| crystal | space group | system | method | remark | result | expt. |
|---|---|---|---|---|---|---|
| amorphous In-Zn oxide (In:Zn = 1:1) | - | O atom (bonded to 3 In and 1 Zn; 3.22 Å from the defect) at an O vacancy (charge +2; the missing O was bonded to 3 In and 1 Zn; nearest metals Zn at 2.1 Å, In at 2.4 Å, In at 2.6 Å, In at 2.7 Å and Zn at 2.8 Å) | HSE06 on r²SCAN geometries | such values missed their lab check; a learned potential made the glass | NQCC C_Q for ¹⁷O -2.27 MHz | - |
| amorphous In-Ga-O with In:Ga = 3:1 | - | O atom (neighbours Ga at 1.78 Å (which has 4 O), In at 2.15 Å (6 O), In at 2.15 Å (5 O); 3.81 Å from the defect) at interstitial H (charge -1; as H on metal; nearest metals In at 1.8 Å, In at 1.9 Å, Ga at 3.1 Å, In at 3.2 Å and In at 3.4 Å) | r²SCAN | not checked against measurements; a learned potential made the glass; usually not the lowest form at this charge; includes a lasting rearrangement of the glass; without the cell's charged background, about 0.2 eV higher per unit of positive charge; with the core hole its sign may differ | initial-state O 1s core-level binding energy shift relative to the O average in the defect-free film -0.22 eV; ΔE_B(O 1s, initial state) with respect to the same site in the defect-free cell -0.64 eV | - |
| one Pt atom on free-standing monolayer 1H-MoS2 with two neighbouring S vacancies in the upper face | - | - | rev-vdW-DF2 on r²SCAN+rVV10 geometries | not checked against measurements | permeation barrier through the sheet from the upper side, relative to the adsorption site where the atom lands 4.26 eV; E_a for penetration of the sheet from below, from the landing site 1.57 eV | - |
| the reaction Rh(CH2CHCH2)2* → Rh(CH2CHCH2)* + CH2CHCH2* on Si-terminated MnP-type RhSi(011) (axes b < a < c) | - | - | r²SCAN+rVV10//rev-vdW-DF2 | this method puts whole depositions too far uphill | reaction energy with each species adsorbed separately -0.47 eV | - |
| clean MgO(100) | - | recoil ejection of Mg from the surface, Mg recoil perpendicular to and away from the surface, site 0.04 Å below the outermost atom, 5 Mg–O surface bonds, cell area 1.41 nm², 0 K | r²SCAN+rVV10 on r²SCAN geometries | not checked against measurements | E_removal (neutral Mg to infinite separation, unrelaxed) 11.31 eV | - |
| Mn at the (10-12)[1-210] symmetric tilt grain boundary in hcp Ru | - | substituting for Ru, 5.84 solute atoms per nm² | r²SCAN + Landauer transport | this method missed its lab check on pure metals' clean boundaries; the functionals differ widely on the added resistance; what a magnetic solute adds depends strongly on the functional; the functionals differ on the solute's moment; may not be converged | excess specific resistance relative to the clean boundary 0.015 fΩ m²; ASR (area-specific resistance) 0.559 fΩ m²; 1 − T̄ (T̄ = mean electron transmission probability) 49.4 %; areal Landauer conductance 0.8824 ×10¹⁵ S/m² | - |
| the gas-phase ion-pair formation e⁻ + CuCl(OH2) → CuCl⁻ + H2O⁺ + e⁻ | - | - | r²SCAN-D4//ωB97X-D3(BJ) | not checked against measurements | thermochemical threshold E_th(0 K) 12.13 eV | - |
| tetragonal Os2Al3 | I4/mmm, #139 | random vacancies on the Al sublattice, 10% of Al sites, equivalent to 6.0 per 100 total lattice sites | r²SCAN on PBEsol geometries | - | Fermi-level DOS per atom 0.46 states/(eV atom) | - |
| bare TiN(100) | - | C atom (bonded to 3 H and C) of intact adsorbed BuOH, coverage 0.86 per nm² | r²SCAN ΔSCF on r²SCAN+rVV10 geometries | its lab check passed, but had no case like this; the hole is probably overscreened in this small cell | C 1s binding energy (referenced to the Fermi level, calibrated to one measured line) 286.28 eV | - |
| L12 ScRh3 | - | - | GGA-PBEsol | - | lattice constant a 3.8716 Å | a = 3.898 Å (ordered Cu3Au type) |
| adsorbate-free Ir (111) facet | - | C atom (in C6H18N3Si; bonded to 3 H and N; C-N 1.45 Å) of reacted SiH(NMe2)3 (split into C6H18N3Si (on Ir) and H (on Ir)), adsorbate coverage of 0.98 per nm² | r²SCAN ΔSCF on r²SCAN+rVV10 geometries | not checked against measurements; other products may be lower; the hole is probably overscreened in this small cell | ΔE_B(C 1s) relative to gas-phase 3DMAS (C bound to 3 H and N), with Φ of the adsorbate-free surface added to the adsorbate's E_B 0.12 eV; final-state (screening) part of the C 1s shift (relative to C bonded to 3 H and N in gaseous SiH(NMe2)3, after adding the adsorbate-free surface's work function) -1.60 eV | - |
| surface reaction TiBr4_ads + H_ads → TiBr3_ads + HBr_ads on Al-terminated Al3Ti(110) | - | - | rev-vdW-DF2 | this method puts whole depositions too far uphill; the program warned about an electronic state | reaction energy with each species adsorbed separately 1.59 eV | - |
| wurtzite aluminum nitride | - | Fe_Al defect, most favourable atomic arrangement for each defect charge | HSE | not checked against measurements | lowest principal value of the force dipole tensor at defect charge q = -1, Fermi level at the top of the valence band (positive when it dilates the crystal) 0.5 eV; P_2 (principal elastic dipole components ordered P_1 ≤ P_2 ≤ P_3, positive = expansive), q = -1, E_F = E_VBM 10.6 eV; largest principal value of the elastic dipole tensor in charge state -1 with the Fermi level at the VBM (positive for lattice expansion) 10.6 eV | - |
| amorphous InGaZnO4 | - | In atom (neighbours O at 2.05, 2.08, 2.12, 2.13 and 2.45 Å; nearest metal Ga at 3.03 Å; 4.11 Å from the defect) at an O vacancy (charge +1; the missing O was bonded to 1 In and 3 Zn; nearest metals Zn at 2.0 Å, In at 2.1 Å, Zn at 2.2 Å, Zn at 2.5 Å and Zn at 3.4 Å) | LAK on r²SCAN geometries | not checked against measurements; a learned potential made the glass; it may ionize in a larger cell; the isotropic part lacks core polarization; this form is never the stable one in HSE06 | isotropic hyperfine constant A_iso of ¹¹⁵In 108 MHz; ¹¹⁵In A-tensor principal value (smallest by absolute value) 106 MHz; ¹¹⁵In HFCC (intermediate-magnitude principal component) 106 MHz; principal hyperfine parameter A_ii of ¹¹⁵In (largest in magnitude) 111 MHz | - |
| amorphous In-Zn-O with In:Zn = 2:1 | - | O atom (bonded to 2 In and 2 Zn; 2.71 Å from the defect) at interstitial H (charge -1; as H on metal; nearest metals Zn at 1.6 Å, Zn at 1.7 Å, In at 3.0 Å, Zn at 3.3 Å and In at 3.4 Å) | r²SCAN | not checked against measurements; a learned potential made the glass; usually not the lowest form at this charge; without the cell's charged background, about 0.2 eV higher per unit of positive charge; with the core hole its sign may differ | initial-state O 1s core-level binding energy shift relative to the O average in the defect-free film 0.23 eV; ΔE_B(O 1s, initial state) with respect to the same site in the defect-free cell -0.04 eV | - |
| HfO2 | Pca21 | Ta on Hf's site, in its lowest form at each charge | DD-r²SCAN | not checked against measurements | V_rel (q = 0) -1.6 Å3 | - |
| S substituting for Al at the Σ3 (111)[1-10] symmetric tilt grain boundary in IrAl with the CsCl structure | - | solute concentration at the boundary of 1 atom/0.62 nm² | r²SCAN | not checked against measurements; the fracture surfaces are metastable | Rice-Wang change in work of separation per solute atom, solute left in its as-cleaved position (negative if embrittling) -2.32 eV; change in work of separation per area, solute retained at the site exposed by cleavage -0.60 J m⁻²; segregation energy at the free surface without solute redistribution after cleavage, zero at a substitutional site in bulk IrAl (negative = segregates) -4.54 eV | - |
| gas-phase reaction Nb(SiH3)Cl4 → NbCl4 + SiH3 | - | - | ωB97M-V//PBE0-D3(BJ) | not checked against measurements | bond dissociation enthalpy (BDE) at 298 K 134.5 kJ mol⁻¹; Gibbs free energy of reaction at 298 K and 1 bar 87 kJ mol⁻¹; Gibbs free energy of reaction at 500 K and 1 bar 55 kJ mol⁻¹; Gibbs free energy of reaction at 700 K and 1 bar 24 kJ mol⁻¹ | - |
| bulk crystalline Cu2O | Pn-3m | etch reaction 1/2 Cu2O(s) + HCOOH(g) → Cu(HCOO)(g) + 0.5 H2O(g) | r²SCAN+rVV10 | - | energy of the overall reaction per atom removed 2.65 eV | - |
| Al,Ta-codoped polar orthorhombic ZrO2 (Pca2₁) with 6.25% Al and 6.25% Ta on the cation sites | - | cell relaxed to zero stress, single Zr28Al2Ta2O64 SQS, all units switched together through Pbcm, oxygen penetrating the cation planes | r²SCAN+rVV10 | not checked against measurements | energy barrier for polarization reversal 126.3 meV per formula unit; relative energy of the reversed state (initial state = 0, dopants not redistributed) 2.4 meV per formula unit; P_s along c (ΔP/2) 74.7 μC/cm² | - |
| transition state of the gas-phase protolysis RhCp(CO)2 + N2H4 → Rh(NH2NH)(CO)2 + CpH | - | singlet reaction channel | ωB97X-D3(BJ) | - | interatomic distance R(Rh-C) of the cleaving bond 2.40 Å; breaking-bond Rh-C MBO 0.58; interatomic distance R(H-N) of the cleaving bond 1.74 Å; breaking-bond H-N MBO 0.12; length of the forming Rh–N bond 2.06 Å; Mayer bond order of the developing rhodium–nitrogen bond 0.67 | - |
| rutile GeO2 | P42/mnm | Mo on Ge's site, in its lowest form at each charge | HSE | not checked against measurements | charge-state transition level (2+/1+) referenced to the VBM 0.71 eV; pressure coefficient of the energy separation from the VBM up to the (+2/+1) level -11 meV/GPa; rate of change with pressure of E_C − E_T for the (+2/+1) level 63 meV/GPa | - |
| α-alumina | R-3c, #167 | Hf_Al defect, total spin moment of 0 μB in the -1 charge state and 1 μB in the -2 charge state | DD-r²SCAN | such values missed their lab check | E(q = -1, R_eq of q = -2) − E(q = -1, R_eq of q = -1) 1.53 eV; Huang–Rhys factor S for relaxation in charge state -1 from the geometry of charge state -2 30; effective phonon frequency ħΩ for charge state -1 in the -1/-2 configuration coordinate diagram 43 meV; E(q = -2, R_eq of q = -1) − E(q = -2, R_eq of q = -2) 1.18 eV; Huang–Rhys factor S for relaxation in charge state -2 from the geometry of charge state -1 24; effective phonon frequency ħΩ for charge state -2 in the -1/-2 configuration coordinate diagram 38 meV | - |
| Si(001)-(2×1) with H on the surrounding sites and one Ga atom in the nearest non-bonded equivalent top-layer site | - | reaction SiH2Cl2(g) → SiH2Cl* + Cl* (dissociative adsorption) at the two atoms of one dimer (bare Si and bare Si), no H bonded to Ga, surface unit cell of 2.36 nm² | transition-state theory on HSE06-D3(BJ)//r²SCAN+rVV10 | r2SCAN+rVV10 missed its lab check on barriers | log10 of the rate coefficient in s⁻¹ for crossing the barrier out of the adsorbed state at 1000 °C 11.4 | - |